Calculated properties

Crystal & Symmetry & Method & Result \\
\hline
tetragonal francium gadolinium sulfide (FrGdS₄) & P4/nbm & r2SCAN+rVV10 & EFG tensor eigenvalue Vzz for Fr -33.5 ×10²¹ V/m²; EFG asymmetry parameter η at the Fr site 0.00; EFG tensor eigenvalue Vzz for Gd 3.96 ×10²¹ V/m²; EFG asymmetry parameter η at the Gd site 0.00; Gd NQCC (absolute value) 122 MHz; max. NQR freq. (Gd) 60.8 MHz \\
trigonal Sr₆N₃H₂Cl & P3̄m1 & r2SCAN & EFG tensor eigenvalue Vzz for H 0.022 ×10²¹ V/m²; EFG asymmetry parameter η at the H site 0.00; H NQCC (absolute value) 0.0015 MHz; max. NQR freq. (H) 0.0011 MHz; EFG tensor eigenvalue Vzz for Cl 2.10 ×10²¹ V/m²; EFG asymmetry parameter η at the Cl site 0.00 \\
K2CuCl2F2 & Cmce & r2SCAN+U & EFG tensor eigenvalue Vzz for F 10.7 ×10²¹ V/m²; EFG asymmetry parameter η at the F site 0.28 \\
orthorhombic La-Mg-Au-In compound La₃Mg₂Au₃In & Amm2 & r2SCAN & EFG tensor eigenvalue Vzz for Mg 0.43 ×10²¹ V/m²; EFG asymmetry parameter η at the Mg site 0.58; Mg NQCC (absolute value) 2.05 MHz; max. NQR freq. (Mg) 0.583 MHz; EFG tensor eigenvalue Vzz for In -6.28 ×10²¹ V/m²; EFG asymmetry parameter η at the In site 0.19 \\
TaCu2Zn & P4/mmm & r2SCAN & EFG tensor eigenvalue Vzz for Ta 9.71 ×10²¹ V/m²; EFG asymmetry parameter η at the Ta site 0.00; Ta NQCC (absolute value) 745 MHz; max. NQR freq. (Ta) 160 MHz; EFG tensor eigenvalue Vzz for Cu -0.56 ×10²¹ V/m²; EFG asymmetry parameter η at the Cu site 0.00 \\
La2MgGe6 & C2/m & r2SCAN & EFG tensor eigenvalue Vzz for La -3.69 ×10²¹ V/m²; EFG asymmetry parameter η at the La site 0.39; La NQCC (absolute value) 18.4 MHz; max. NQR freq. (La) 3.88 MHz; EFG tensor eigenvalue Vzz for Mg 1.73 ×10²¹ V/m²; EFG asymmetry parameter η at the Mg site 0.48 \\
orthorhombic Hf-Ag-Zn compound HfAgZn₂ & Cmcm & r2SCAN & EFG tensor eigenvalue Vzz for Hf -0.91 ×10²¹ V/m²; EFG asymmetry parameter η at the Hf site 0.27; Hf NQCC (absolute value) 73.9 MHz; max. NQR freq. (Hf) 15.7 MHz; EFG tensor eigenvalue Vzz for Ag -3.38 ×10²¹ V/m²; EFG asymmetry parameter η at the Ag site 1 \\
orthorhombic Sc-Pd-Zn compound ScPd₆Zn₅ & Cmmm & r2SCAN & EFG tensor eigenvalue Vzz for Sc -1.19 ×10²¹ V/m²; EFG asymmetry parameter η at the Sc site 0.48; Sc NQCC (absolute value) 6.36 MHz; max. NQR freq. (Sc) 1.33 MHz \\
monoclinic silver palladium gold oxide (AgPd₂AuO₄) & P2/m & r2SCAN & EFG tensor eigenvalue Vzz for Ag -11.9 ×10²¹ V/m²; EFG asymmetry parameter η at the Ag site 0.51 \\
orthorhombic thallium copper plutonium sulfide (TlCuPuS₃) & Cmcm & r2SCAN & EFG tensor eigenvalue Vzz for Tl 3.37 ×10²¹ V/m²; EFG asymmetry parameter η at the Tl site 0.83; EFG tensor eigenvalue Vzz for Cu -0.89 ×10²¹ V/m²; EFG asymmetry parameter η at the Cu site 0.67; Cu NQCC (absolute value) 4.72 MHz; max. NQR freq. (Cu) 2.53 MHz \\
tetragonal Ta-W compound TaW₃ & P4/mmm & r2SCAN & EFG tensor eigenvalue Vzz for Ta -3.33 ×10²¹ V/m²; EFG asymmetry parameter η at the Ta site 0.00; Ta NQCC (absolute value) 255 MHz; max. NQR freq. (Ta) 54.6 MHz \\
Zr2Ni3 & Cmce & r2SCAN & EFG tensor eigenvalue Vzz for Zr -0.95 ×10²¹ V/m²; EFG asymmetry parameter η at the Zr site 0.08; Zr NQCC (absolute value) 4.05 MHz; max. NQR freq. (Zr) 1.21 MHz \\
rhombohedral magnesium scandium hafnium sulfide (MgSc₂HfS₆) & R3 & r2SCAN & EFG tensor eigenvalue Vzz for Mg 0.177 ×10²¹ V/m²; EFG asymmetry parameter η at the Mg site 0.00; Mg NQCC (absolute value) 0.850 MHz; max. NQR freq. (Mg) 0.255 MHz; EFG tensor eigenvalue Vzz for Hf -1.72 ×10²¹ V/m²; EFG asymmetry parameter η at the Hf site 0.00 \\
monoclinic K₂FeCl₂F₂ & C2/m & r2SCAN+U & EFG tensor eigenvalue Vzz for K 1.04 ×10²¹ V/m²; EFG asymmetry parameter η at the K site 0.36; K NQCC (absolute value) 1.51 MHz; max. NQR freq. (K) 0.773 MHz; EFG tensor eigenvalue Vzz for Fe 8.65 ×10²¹ V/m²; EFG asymmetry parameter η at the Fe site 0.09 \\
monoclinic C₁₇H₂₀ClN & P2₁ & r2SCAN+rVV10 & EFG tensor eigenvalue Vzz for N -12.0 ×10²¹ V/m²; EFG asymmetry parameter η at the N site 0.02; N NQCC (absolute value) 5.95 MHz; max. NQR freq. (N) 4.48 MHz; EFG tensor eigenvalue Vzz for Cl 32.6 ×10²¹ V/m²; EFG asymmetry parameter η at the Cl site 0.01 \\
trigonal indium hafnium fluoride (In₂HfF₆) & P3̄m1 & r2SCAN+rVV10 & EFG tensor eigenvalue Vzz for In -9.23 ×10²¹ V/m²; EFG asymmetry parameter η at the In site 0.00; In NQCC (absolute value) 172 MHz; max. NQR freq. (In) 28.7 MHz; EFG tensor eigenvalue Vzz for Hf -3.04 ×10²¹ V/m²; EFG asymmetry parameter η at the Hf site 0.00 \\